First-principles data

Crystal; Space group; Case; Theory; Remark; E_f [eV]
Al1 As1 Ga5 N5; P3m1; point defect Va_Ga⁰ (site 2 of 5), 48 atoms per supercell, pure elements as reference; SevenNet-l3i5 (machine-learned potential); -; 3.52
YRuSi; P4/nmm; neutral Y-on-Ru antisite, 24-atom cell, from the pure elements; vdW-DF-cx; doubtful: it includes the strain energy of another functional's geometry; 2.45
Hf5 N6 Nb1; R32; point defect Hf_Nb⁰, 48 atoms per supercell, pure elements as reference; MS-B86bl; doubtful: it includes the strain energy of another functional's geometry; -1.22
Ca1 O6 Ta2; C2/m; point defect Va_Ta⁰, 36 atoms per supercell, pure elements as reference; PBEsol; -; 13.49
Ba3 Nb2 S7; I4/mmm; point defect Va_S⁰ (site 1 of 3), 24 atoms per supercell, pure elements as reference; PBEsol; -; 2.56
O6 Pb1 Sr1 Ti2; C2/m; point defect Va_O⁰ (site 6 of 6), 40 atoms per supercell, pure elements as reference; r2SCAN+rVV10; -; 4.49
ordered CuGa₀.₇₅Al₀.₂₅O₂; P2/m; point defect Al_Ga⁰ (site 2 of 3), 32 atoms per supercell, pure elements as reference; TM; doubtful: it includes the strain energy of another functional's geometry; -2.95
Ba3 Ca1 O9 Sn2; P3̄m1; point defect Va_Ba⁰ (site 1 of 2), 30 atoms per supercell, pure elements as reference; PBEsol; -; 9.61
N5 Y4 Zr1; I4/m; point defect Va_Y⁰, 30 atoms per supercell, pure elements as reference; PBEsol; -; 5.47
Mn1 Pd14 W1; P4/mmm; point defect W_Pd⁰ (site 3 of 5), 32 atoms per supercell, pure elements as reference; r2SCAN+rVV10; -; -0.19
PdSnS4; C2/m; neutral S interstitial, 36-atom cell, from the pure elements; rVV10; -; 1.42
YSc4AlN6; P2/m; neutral Al-on-Sc antisite (site 2 of 2), 24-atom cell, from the pure elements; MACE-MPA-0+D3(BJ) (machine-learned potential); -; 2.08